Simulation summary

Task: estimate the HSE06 (relaxed in HSE06) result for hydrogen interstitial defect in a-In-Zn-O, In/Zn = 5/1 (remark: a learned potential made the glass; not checked against measurements; some of its traps are shallow in r2SCAN, and may ionise in a larger cell).
Answer: SD over sites of E(OH beside 2 trapped e⁻) − E(hydride) at q = -1 0.37 eV

Task: estimate the DD-PBE0 result for interstitial hydrogen in low-density amorphous InGaZnO4 (5.24 g/cm³) (remark: a learned potential made the glass; not checked against measurements; some of its traps are shallow in r2SCAN, and may ionise in a larger cell).
Answer: SD over sites of E(OH beside 2 trapped e⁻) − E(hydride) at q = -1 0.41 eV

Task: estimate the r2SCAN result for interstitial hydrogen in amorphous indium gallium zinc oxide (In:Ga:Zn = 2:1:1) (remark: a learned potential made the glass; not checked against measurements; some of its traps are shallow in r2SCAN, and may ionise in a larger cell).
Answer: SD over sites of E(OH beside 2 trapped e⁻) − E(hydride) at q = -1 0.41 eV